DFT results

crystal; symmetry; theory; magnetization M [μ_B/atom]
O; P41212; HSE06+D3(BJ); 1.00